First-principles data

Formula & Space group & Theory & Density [g/cm³] & Energy above competing phases [meV/atom] & Cohesive energy [eV/atom] \\
\hline
TiTeO5 & P21/c, No. 14 & r²SCAN+rVV10 & 5.53 & 15 & 5.11 \\